First-principles data

At the transition-state theory on HSE06-D3(BJ)//r2SCAN+rVV10 level, MoO2Cl2 adsorbed on a full inhibitor layer of 3-hexyne (bound by hexyne + H* → C6H11*; 2.5 per nm²) on a-HfO₂ (6.7 OH/nm²) (cell footprint 1.19 nm²) (remark: not checked against measurements; one patch of a glass that a learned potential made; with estimated vibrations) shows a log10(k_des/s⁻¹) for molecular desorption at 250 °C of 12.9. According to transition-state theory on r2SCAN+rVV10, BCl3 adsorbed on methylated amorphous SiO2 (a model of SiOCH), with 2.8 Si-CH3 and 1.4 OH per nm² (1.45 nm² cell) (remark: not checked against measurements; one patch of a glass that a learned potential made; the slab may have a lower form) has a log10(k_des/s⁻¹) for molecular desorption at 150 °C of 12.8. According to transition-state theory on optB88-vdW//r2SCAN+rVV10, methoxo(methyl)bis(methylcyclopentadienyl)hafnium adsorbed on a full inhibitor layer of 3-hexyne (bound by hexyne → C6H9* + ½ H2; 3.2 per nm²), less one molecule per cell, on bare Ru(0001) (1.57 nm² cell) (remark: not checked against measurements; with estimated vibrations) has a log10(k_des/s⁻¹) for molecular desorption at 150 °C of 10.5 and a log10(k_des/s⁻¹) for molecular desorption at 250 °C of 12.1. According to transition-state theory on ωB97M-V//r2SCAN+rVV10, an inhibitor layer of octylphosphonic acid (bound by OctPO3H2 → OctPO3H2*) on amorphous Al2O3 with 7.2 OH per nm² (1.11 nm² cell, 0.9 molecules per nm²) (remark: r2SCAN+rVV10 missed its lab check on layers' densities and losses; one patch of a glass that a learned potential made; some protons have moved; the slab has a lower form) has a log10(k_des/s⁻¹) for molecular desorption at 150 °C of -8.9, a log10(k_des/s⁻¹) for molecular desorption at 250 °C of -2.9, a log10(k_des/s⁻¹) for molecular desorption at 350 °C of 1.2 and a log10(k_des/s⁻¹) for molecular desorption at 450 °C of 4.2. At the transition-state theory on rev-vdW-DF2//r2SCAN+rVV10 level, HfCl4 adsorbed on a full inhibitor layer of diethyl disulfide (bound by Et2S2 → 2 C2H5S*; 2.7 per nm²) on pristine W(110) (cell footprint 1.48 nm²) (remark: not checked against measurements; with estimated vibrations) shows a log10(k_des/s⁻¹) for molecular desorption at 150 °C of 12.7. According to transition-state theory on ωB97M-V//r2SCAN+rVV10, tricarbonyl(trimethylenemethane)ruthenium adsorbed on a full inhibitor layer of benzoic acid (bound by PhCOOH + NH2* → C7H5O2* + NH3; 4.3 per nm²) on a-Si₃N₄ with 4.3 NH₂/nm² and 4.3 NH/nm² (cell footprint 1.16 nm²) (remark: not checked against measurements; one patch of a glass that a learned potential made; the slab has a lower form; with estimated vibrations) has a log10(k_des/s⁻¹) for molecular desorption at 150 °C of 12.1. At the transition-state theory on optB88-vdW//r2SCAN+rVV10 level, tetrakis(dimethylamido)hafnium adsorbed on a full inhibitor layer of benzotriazole (bound by benzotriazole → C6H4N3* + ½ H2; 4.7 per nm²) on bare Cu(111) (1.48 nm² cell) (remark: not checked against measurements; with estimated vibrations) shows a log10(k_des/s⁻¹) for molecular desorption at 150 °C of 9.9, a log10(k_des/s⁻¹) for molecular desorption at 250 °C of 11.7 and a log10(k_des/s⁻¹) for molecular desorption at 350 °C of 12.9. According to transition-state theory on optB88-vdW//r2SCAN+rVV10, (benzene)(1,3-cyclohexadiene)ruthenium adsorbed on a full inhibitor layer of acetylacetone (enol) (bound by Hacac → C5H7O2* + ½ H2; 3.4 per nm²), less one molecule per cell, on bare TiN(100) (1.78 nm² cell) (remark: not checked against measurements; its electronic state is in doubt; with estimated vibrations) has a log10(k_des/s⁻¹) for molecular desorption at 150 °C of 10.3, a log10(k_des/s⁻¹) for molecular desorption at 250 °C of 11.8 and a log10(k_des/s⁻¹) for molecular desorption at 350 °C of 12.8.